First-principles data

Si(100)-(2×1):H,NH$_2$ with one of each on every dimer and all NH$_2$ along the same edge of the row, C atom (in CHF2; bonded to H and 2 F, and to N of the surface) of reacted CF2 (turned into CHF2 (with H from the slab, on N)), θ = 0.85 nm⁻²; r2SCAN ΔSCF on r2SCAN+rVV10 geometries (remark: not checked against measurements; other products may be lower; less sure, as electrons probably drifted into a level that the hole pulls down); ΔBE(C 1s) vs. gas-phase CF$_2$ (reference C bonded to 2 F) -3.68 eV; core-hole screening part of the C 1s CLS relative to C coordinated to 2 F in an isolated CF$_2$ molecule -3.01 eV
amorphous Si3N4 with 4.3 F and 4.3 NH per nm², C atom (bonded to H and 2 C; one of 5 alike) of intact adsorbed aniline, coverage 0.86 per nm²; PBEsol ΔSCF on r2SCAN+rVV10 geometries (remark: not checked against measurements; one small patch, and a learned potential made the glass; the surface is metastable, as it has a lower form); ΔE$_B$ C 1s vs. gas-phase aniline C bonded to H and 2 C, mean over 5 such atoms -0.01 eV
bare (100)-oriented copper surface, C atom (bonded to 3 H and Si; one of 3 alike) of intact adsorbed SiMe3(NMe2), θ = 0.99 nm⁻²; r2SCAN ΔSCF on r2SCAN+rVV10 geometries (remark: not checked against measurements; the hole is probably overscreened in this small cell); core-level C 1s binding-energy shift (relative to C bonded to 3 H and Si in gaseous SiMe3(NMe2), after adding the adsorbate-free surface's work function) -0.65 eV; ΔBE_final(C 1s) (screening term, vs C bonded to 3 H and Si in gas-phase Me3SiNMe2, adsorbate-free surface WF added) -1.98 eV
bare Pd(111), C atom (bonded to O and 2 C, and to Pd of the surface; C-O 1.32 Å, C-C 1.46 to 1.51 Å, C-surface Pd 2.19 Å) of intact adsorbed acetylacetone (enol), coverage 0.95 per nm²; r2SCAN ΔSCF on r2SCAN+rVV10 geometries (remark: not checked against measurements); core-level C 1s binding-energy shift (relative to C bonded to O and 2 C in gaseous Hacac, 1.25, 1.43 and 1.50 Å from its heavy neighbours, after adding the adsorbate-free surface's work function) -2.07 eV; initial-state part of the C 1s shift (relative to C bonded to O and 2 C in gaseous Hacac, 1.25, 1.43 and 1.50 Å from its heavy neighbours, after adding the adsorbate-free surface's work function) 1.24 eV; final-state (screening) part of the C 1s shift (relative to C bonded to O and 2 C in gaseous Hacac, 1.25, 1.43 and 1.50 Å from its heavy neighbours, after adding the adsorbate-free surface's work function) -3.31 eV
α-cristobalite SiO2(101) with 4.9 single silanols per nm², C atom (in C9H24N3Zr; bonded to 3 H and N; 3.3 Å above the adsorbate-free surface's top heavy atom) of the adsorbed product of the step O-H* + Zr(NEtMe)4 → O-Zr(NEtMe)3* + HNEtMe, coverage 0.61 per nm²; HSE06 ΔSCF on r2SCAN+rVV10 geometries (remark: not checked against measurements; the product may have lower forms); shift in C 1s binding energy from C bonded to 3 H and N in gas-phase Zr(NEtMe)4 (mean over 4 atoms) 0.28 eV
bare (0001)-oriented ruthenium surface, C atom (in C14H17Ru; bonded to 2 H and C, and to 2 Ru of the surface) of the adsorbed product of the step Ru(EtCp)2 → C14H17Ru* + H* (Ru(EtCp)2 dissociates at a C-H bond of an ethyl's CH3), θ = 0.99 nm⁻²; PBEsol ΔSCF on r2SCAN+rVV10 geometries (remark: not checked against measurements; the product may have lower forms); core-level C 1s binding-energy shift (relative to C bonded to H, 2 C and Ru in gaseous Ru(EtCp)2, the lower in binding energy of 2 such, after adding the adsorbate-free surface's work function) -0.34 eV
bare, unpassivated NiSi(010) (space group No. 62, Pnma setting, b shortest), C atom (bonded to H, 2 C and Ru; one of 4 alike) of intact adsorbed Ru(EtCp)2, θ = 0.44 nm⁻²; RPBE ΔSCF on r2SCAN+rVV10 geometries (remark: not checked against measurements; the thin slab distorts; the surface is metastable, as it has a lower form; partly dissociated, with a bond stretched by over 18%); core-level C 1s binding-energy shift (relative to C bonded to H, 2 C and Ru in gaseous Ru(EtCp)2, a mean over 4 such atoms, after adding the adsorbate-free surface's work function) -0.51 eV
bare (110)-oriented tungsten surface, C atom (bonded to 3 H and N; one of 4 alike) of intact adsorbed Hf(NEtMe)4, θ = 0.67 nm⁻²; PBEsol ΔSCF on r2SCAN+rVV10 geometries (remark: not checked against measurements); core-level C 1s binding-energy shift (relative to C bonded to 3 H and N in gaseous Hf(NEtMe)4, a mean over 4 such atoms, after adding the adsorbate-free surface's work function) -0.46 eV
SiO2 on the polar faces of 4H-SiC, C atom (bonded to 1 H at 1.09 Å and 3 Si at 1.86 to 1.87 Å; bonded to the added H; 3.9 Å into the 4H-SiC from the interface at the Si face (0001) of 4H-SiC) at a Si vacancy with added 2 H (charge 0; 3.0 Å into the 4H-SiC from the interface at the Si face (0001) of 4H-SiC) in a stack; PBEsol ΔSCF on HSE06 geometries (remark: atoms' shifts narrowly missed their lab check; one small model of the interface); shift in the carbon 1s core-electron binding energy from its mean inside the pristine 4H-SiC -0.10 eV; initial-state contribution to the C 1s core-level shift relative to the mean line position inside defect-free 4H-SiC -0.32 eV; final-state term of ΔBE(C 1s) vs. avg. BE inside defect-free 4H-SiC 0.22 eV
hydroxylated β-Ga2O3(010), with 5.8 terminal OH and 5.8 bridging OH per nm², C atom (in C2H6GaO; bonded to 3 H and C) of the adsorbed product of the step O-GaEt2* + H2O → O-GaEt(OH)* + C2H6 (earlier: GaEt3 binds at O-H and loses Et as C2H6), coverage 0.73 per nm²; PBEsol ΔSCF on r2SCAN+rVV10 geometries (remark: not checked against measurements; the product may have lower forms); C 1s XPS chemical shift vs. C bonded to 3 H and one C in gaseous TEGa -0.37 eV
bare (110) face of RuAl, C atom (bonded to H and 2 C, and to Ru of the surface; one of 5 alike) of intact adsorbed NiCp2, θ = 1.00 nm⁻²; RPBE ΔSCF on r2SCAN+rVV10 geometries (remark: not checked against measurements; partly dissociated, with a bond stretched by over 18%); C 1s BE shift from C with 4 bonded H neighbors in CH$_4$ vapor (WF of the adsorbate-free surface added) -2.24 eV
bare (111)-oriented iridium surface, C atom (in C2H6Al; bonded to 3 H and Al) of the adsorbed product of the step AlHMe2 → AlMe2* + H*, θ = 0.98 nm⁻²; PBEsol ΔSCF on r2SCAN+rVV10 geometries (remark: not checked against measurements; the product may have lower forms); core-level C 1s binding-energy shift (relative to C bonded to 3 H and Al in gaseous AlHMe2, after adding the adsorbate-free surface's work function) -0.76 eV
4H-SiC slab with a bare (11$\bar{2}$0) face, C atom (bonded to 2 H, C and S) of intact adsorbed EtSH, θ = 0.93 nm⁻²; HSE06 ΔSCF on r2SCAN+rVV10 geometries (remark: not checked against measurements; at best metastable, as a reacted form is lower; less sure, as electrons probably drifted into a level that the hole pulls down); C 1s CLS relative to C bonded to 2 H, C and S in gas-phase ethanethiol -0.25 eV
a-HfO$_2$ (6.7 F/nm²), C atom (bonded to H, 2 C and Hf; one of 5 alike) of intact adsorbed HfCp(NMe2)3, θ = 0.84 nm⁻²; r2SCAN ΔSCF on r2SCAN+rVV10 geometries (remark: not checked against measurements; one small patch, and a learned potential made the glass; the surface is metastable, as it has a lower form); C 1s BE shift from gas-phase CpHf(NMe2)3 (reference atom: C bonded to H, 2 C and Hf) 0.80 eV; initial-state part of the C 1s shift (relative to C bonded to H, 2 C and Hf in gaseous HfCp(NMe2)3) 1.61 eV; C 1s final-state (relaxation) shift relative to C bonded to H, 2 C and Hf in gas-phase CpHf(NMe2)3 -0.81 eV
bare α-Al2O3(0001), C atom (bonded to 3 H and C; C-C 1.54 Å) of intact adsorbed Ta(NtBu)(NEt2)3, coverage 0.73 per nm²; HSE06 ΔSCF on r2SCAN+rVV10 geometries (remark: not checked against measurements; partly dissociated, with a bond stretched by over 18%); core-level C 1s binding-energy shift (relative to C bonded to 3 H and C in gaseous Ta(NtBu)(NEt2)3, 1.53 Å from its heavy neighbour) 0.77 eV
clean Si$_{0.5}$Ge$_{0.5}$(100)-p(2×2) with buckled dimers, C atom (bonded to 3 C and Ru) of intact adsorbed Ru(EtCp)2, θ = 0.82 nm⁻²; HSE06 ΔSCF on r2SCAN+rVV10 geometries (remark: not checked against measurements; one random arrangement of the alloy; partly dissociated, with a bond stretched by over 18%; less sure, as electrons probably drifted into a level that the hole pulls down); core-level C 1s binding-energy shift (relative to C bonded to 3 C and Ru in gaseous Ru(EtCp)2) 0.08 eV
(001)-oriented anatase TiO$_2$ after surface hydroxylation (4.7 × 10¹⁴ terminal OH groups/cm²), C atom (in C12H30N3Ti; bonded to 2 H, N and C; one of 6 alike) of the adsorbed product of the step O-H* + Ti(NEt2)4 → O-Ti(NEt2)3* + HNEt2, θ = 0.78 nm⁻²; HSE06 ΔSCF on r2SCAN+rVV10 geometries (remark: not checked against measurements; the real surface's full reconstruction is left out; the product may have lower forms); core-level C 1s binding-energy shift (relative to C bonded to 2 H, N and C in gaseous Ti(NEt2)4) -0.03 eV
bare (111) face of Cu$_2$O, C atom (in C2F3O2; bonded to 3 F and C) of reacted CF3COOH (split into C2F3O2 (on Cu) and H (on O)), θ = 0.81 nm⁻²; HSE06 ΔSCF on r2SCAN+rVV10 geometries (remark: not checked against measurements; another termination may be more stable; the surface is metastable, as it has a lower form; includes a rearrangement of the slab; other products may be lower; less sure, as electrons probably drifted into a level that the hole pulls down); C 1s core-level shift (CLS) from the line of C with bonds to 3 F and to C in gas-phase CF$_3$COOH -2.06 eV
bare (110)-oriented tantalum surface, C atom (bonded to 3 H and C; one of 2 alike) of intact adsorbed iPrOH, θ = 0.81 nm⁻²; PBEsol ΔSCF on r2SCAN+rVV10 geometries (remark: not checked against measurements; at best metastable, as a reacted form is lower); core-level C 1s binding-energy shift (relative to C bonded to 3 H and C in gaseous iPrOH, a mean over 2 such atoms, after adding the adsorbate-free surface's work function) -0.47 eV
OH-terminated MgO(111) with a bridging OH density of 13.1 nm⁻², C atom (in C5H5MgO3; bonded to H, 2 C and Mg) of the adsorbed product of the step O-Mg(C5H5)* + O3 → O-Mg(C5H5O3)* (earlier: MgCp2 binds at O-H and loses Cp as CpH), θ = 1.09 nm⁻²; PBEsol ΔSCF on r2SCAN+rVV10 geometries (remark: not checked against measurements; the product may have lower forms); chemical shift of the C 1s binding energy against C with H, 2 C and Mg neighbours in magnesocene vapour -3.30 eV
a-Ta$_2$O$_5$ functionalized with OH at 4.7 groups/nm², C atom (in C7H12HfNO; bonded to 3 H and N; one of 2 alike) of the adsorbed product of the step O-Hf(C5H5)(NMe2)2* + H2O → O-Hf(C5H5)(NMe2)(OH)* + HNMe2 (earlier: HfCp(NMe2)3 binds at O-H and loses NMe2 as HNMe2), θ = 0.79 nm⁻²; r2SCAN ΔSCF on r2SCAN+rVV10 geometries (remark: not checked against measurements; one small patch, and a learned potential made the glass; the surface is metastable, as it has a lower form; the product may have lower forms); C 1s binding energy shift vs. C bound to 3 H and N in HfCp(NMe2)3 vapor -0.55 eV; initial-state C 1s CLS (ref.: C bonded to 3 H and N in gas-phase HfCp(NMe2)3) 0.33 eV; final-state (relaxation) contribution to the C 1s binding-energy shift vs C bound to 3 H and one N in gaseous CpHf(NMe2)3 -0.88 eV
bare (111)-oriented platinum surface, C atom (bonded to O and 2 C, and to Pt of the surface; C-O 1.34 Å, C-C 1.43 to 1.53 Å, C-surface Pt 2.24 Å) of intact adsorbed hexafluoroacetylacetone (enol), θ = 0.94 nm⁻²; r2SCAN ΔSCF on r2SCAN+rVV10 geometries (remark: not checked against measurements); core-level C 1s binding-energy shift (relative to C bonded to O and 2 C in gaseous Hhfac, 1.31, 1.36 and 1.52 Å from its heavy neighbours, after adding the adsorbate-free surface's work function) -2.59 eV; initial-state part of the C 1s shift (relative to C bonded to O and 2 C in gaseous Hhfac, 1.31, 1.36 and 1.52 Å from its heavy neighbours, after adding the adsorbate-free surface's work function) 0.52 eV; final-state (screening) part of the C 1s shift (relative to C bonded to O and 2 C in gaseous Hhfac, 1.31, 1.36 and 1.52 Å from its heavy neighbours, after adding the adsorbate-free surface's work function) -3.11 eV
Mo(110) surface with a 1/2 ML (2×1) oxygen overlayer in threefold sites, C atom (in C3H8N; bonded to 2 H, N and C) of reacted Hf(NEtMe)4 (split into C9H24HfN3 (on Mo and O) and C3H8N (on Mo)), θ = 0.55 nm⁻²; RPBE ΔSCF on r2SCAN+rVV10 geometries (remark: not checked against measurements; other products may be lower); core-level C 1s binding-energy shift (relative to C bonded to 2 H, N and C in gaseous Hf(NEtMe)4, after adding the adsorbate-free surface's work function) -0.66 eV
bare bixbyite In2O3(111), C atom (bonded to H and 2 C) of intact adsorbed acetylacetone (enol), coverage 0.56 per nm²; PBEsol ΔSCF on r2SCAN+rVV10 geometries (remark: not checked against measurements; at best metastable, as a reacted form is lower); shift in carbon 1s binding energy from that of carbon bonded to hydrogen and 2 carbon atoms in acetylacetone vapour -1.45 eV
bare (111)-oriented aluminum surface, C atom (in CH3; bonded to 3 H, and to Al of the surface) of the adsorbed product of the step Pt(MeCp)Me3 → Pt(MeCp)Me2* + Me*, θ = 0.91 nm⁻²; RPBE ΔSCF on r2SCAN+rVV10 geometries (remark: not checked against measurements; the product may have lower forms); core-level C 1s binding-energy shift (relative to C bonded to 3 H and C in gaseous Pt(MeCp)Me3, after adding the adsorbate-free surface's work function) -3.63 eV
clean m-ZrO$_2$($\bar{1}$11), C atom (bonded to 3 H and N; C-N 1.45 Å; one of 7 alike) of intact adsorbed Hf(NMe2)4, θ = 0.75 nm⁻²; HSE06 ΔSCF on r2SCAN+rVV10 geometries (remark: not checked against measurements); core-level C 1s binding-energy shift relative to C bonded to 3 H and N in gaseous Hf(NMe2)4, a mean over 8 such atoms -0.59 eV
bare GaN(10-10), C atom (bonded to 3 H and C; one of 2 alike) of intact adsorbed acetylacetone (enol), coverage 1.01 per nm²; r2SCAN ΔSCF on r2SCAN+rVV10 geometries (remark: not checked against measurements; at best metastable, as a reacted form is lower); C 1s binding energy shift referenced to gas-phase 2,4-pentanedione (C bonded to 3 H and C), mean over 2 such atoms -1.50 eV; initial-state part of the C 1s shift (relative to C bonded to 3 H and C in gaseous Hacac, a mean over 2 such atoms) 0.05 eV; final-state (screening) part of the C 1s shift (relative to C bonded to 3 H and C in gaseous Hacac, a mean over 2 such atoms) -1.55 eV